{"compound": "regular Si-Si bond with added NH near the interface of SiO2 on relaxed Si0.25Ge0.75(001)", "system": "0.7 Å deep in Si0.25Ge0.75, measured from interface 2", "method": "r²SCAN", "remark": "one site in one model; this method missed its lab check", "N-H bond length, charge state 0 [Å]": 1.021, "harmonic N-H stretch frequency at charge 0 [cm-1]": 3419, "anharmonic ν(N-H), q = 0 [cm-1]": 3265, "harmonic N–D stretching frequency, charge state 0 [cm-1]": 2499, "anharmonic N-D stretch wavenumber at charge state 0 [cm-1]": 2416}
{"compound": "N vacancy with added OH near the interface of Si3N4 on the polar faces of GaN", "system": "1.2 Å into amorphous Si3N4 from interface 1 (Ga face, (0001), of GaN)", "method": "r²SCAN", "remark": "one site in one model; the passivant doesn't stay bonded at the defect; this method missed its lab check", "N-H bond length, charge state +2 [Å]": 1.033, "harmonic N-H stretch frequency at charge +2 [cm-1]": 3202, "anharmonic ν(N-H), q = +2 [cm-1]": 2986, "harmonic N–D stretching frequency, charge state +2 [cm-1]": 2339, "anharmonic N-D stretch wavenumber at charge state +2 [cm-1]": 2224}
{"compound": "Si on Ga's site with added H near the interface of Al2SiO5 on GaN(0001)", "system": "Al2SiO5/GaN interface 1, gallium-polar (0001) orientation of the GaN, 3.5 Å into the GaN", "method": "r²SCAN", "remark": "one site in one model; the passivant doesn't stay bonded at the defect; this method missed its lab check", "N-H bond length, charge state +2 [Å]": 1.015, "harmonic N-H stretch frequency at charge +2 [cm-1]": 3480, "anharmonic ν(N-H), q = +2 [cm-1]": 3327, "harmonic N–D stretching frequency, charge state +2 [cm-1]": 2543, "anharmonic N-D stretch wavenumber at charge state +2 [cm-1]": 2460}
{"compound": "V_O+NH near the interface of amorphous SiO2 on amorphous InGaZnO4", "system": "0.7 Å into the a-InGaZnO4 from interface 2", "method": "r²SCAN", "remark": "one site in one model; this method missed its lab check", "N-H bond length, charge state +2 [Å]": 1.026, "harmonic N-H stretch frequency at charge +2 [cm-1]": 3327, "anharmonic ν(N-H), q = +2 [cm-1]": 3154, "harmonic N–D stretching frequency, charge state +2 [cm-1]": 2431, "anharmonic N-D stretch wavenumber at charge state +2 [cm-1]": 2339}